α-cristobalite SiO2(101) with 4.9 single silanols per nm², band of the antisymmetric C-H stretch of CH3 bonded to N (the higher in wavenumber of 2 such; one mode per cell) at the reacting site after the step O-HfCl3* + MeNH2 → O-HfCl2(NHMe)* + HCl (earlier: HfCl4 binds at O-H and loses Cl as HCl), 1.6 nm² cell by r2SCAN+rVV10 (remark: such values missed their lab check in r2SCAN+rVV10; the product may have lower forms) => harmonic vibrational wavenumber ν̃ 3110 1/cm, anharmonic vibrational frequency in the Morse approximation 2983 1/cm, ω_harm (D in place of H) 2302 1/cm